Within r2SCAN+rVV10, BiAg$_{4}$Li$_{8}$Sb$_{3}$ in P$\bar{4}$3m, cubic is found to have a D$_{calc}$ of 6.06 g cm⁻³, an energy relative to competing phases of 28 meV per atom and an atomization energy per atom of 2.75 eV per atom. Within r2SCAN meta-GGA, rhombohedral MoLu$_{6}$O$_{12}$ is found to have a bulk modulus B$_{0}$ of 167 GPa. Within r2SCAN meta-GGA, Nb$_{2}$Ge in Pmmn, orthorhombic is found to have a magnetization M of 0.0 Bohr magnetons per atom. Within r2SCAN+rVV10, AgTe$_{4}$ in C2, monoclinic is found to have a ΔE$_{f}$ of 0.0 eV per atom. MgTeS$_{3}$ in P6$_{3}$, hexagonal was studied in r2SCAN, of the electrons alone, at long wavelengths, where its birefringence equals 0.357 and its refr. index equals 2.607. Within r2SCAN meta-GGA, Mg$_{2}$LaN$_{2}$ in P$\bar{3}$m1, trigonal is found to have a magnetization M of 0.0 Bohr magnetons per atom. Within r2SCAN meta-GGA, a (100)-oriented Ag$_{4}$Li$_{5}$Sb$_{3}$ surface in I$\bar{4}$m2, tetragonal is found to have a surface energy γ of 0.5 J/m^2. MoLiO$_{3}$ in R3c, rhombohedral was studied in r2SCAN+rVV10, where its degree of current spin polarization (negative when minority-spin dominated) equals 0.00 %, its square root of the Fermi-surface average of v_F² equals 5.33 10⁵ m/s, its smallest unscreened plasma frequency for any polarisation direction equals 4.38 eV, its resistivity–MFP product equals 12.6 10⁻¹⁶ Ω m², its product of bulk resistivity and mean free path along the most favourable axis equals 11.0 10⁻¹⁶ Ω m² and its (ρλ)_max (worst axis) equals 13.6 10⁻¹⁶ Ω m².